Calculated properties

the reaction Ir(hfac)* → Ir* + hfac* on Ir(111), hfac: hexafluoroacetylacetonate; rev-vdW-DF2 (remark: the barrier may be too low, as DFT didn't follow the whole path; DFT didn't follow the whole path); Ir-O distance in the transition state (breaking bond): 2.25 Å; magnitude of the transition state's imaginary frequency (rigid slab): 44 cm-1; net Bader charge on the adsorbate in the transition state: -0.56 e; zero-point correction to the forward barrier: -0.05 eV